Simulation summary

initially bare NbN(100), after adsorbing 15.5 H per nm², removal of one surface atom as NbH(g), 0.78 nm² cell by rev-vdW-DF2//r2SCAN+rVV10 (remark: not checked against measurements; a rebuilt layer, which a real surface needn't reach; an upper bound) → removal energy (at the easiest site found, with any ligands taken from the surface) 9.00 eV